At the HSE06 level, Co5 Cu6 Pt1 (#189) (remark: doubtful) shows an energy relative to the composition-weighted average of CoCu and PtCu in their P63/mmc forms of -30.66 meV atom⁻¹.

At the HSE06 level, Co1 Cu6 Pt5 (#189) (remark: doubtful) shows an energy relative to the composition-weighted average of CoCu and PtCu in their P63/mmc forms of -16.64 meV atom⁻¹.